Simulation summary

PBEsol run on Mn2Rh3Ge (Cmmm) finished: volume = 13.5 Å³ per atom
PBEsol run on cubic perovskite BaMoO3 finished: volume = 12.9 Å³ per atom
MACE-MPA-0 (machine-learned potential) run on TaPd9InGa (I4/mmm) finished: volume = 15.8 Å³ per atom
PBEsol run on Mg2Pb3S3Se2 (R3m) finished: volume = 23.5 Å³ per atom